## PtGe2 [Fm-3m]
r2SCAN results
lowest optical phonon at the zone centre (negative if imaginary): 162.4 cm⁻¹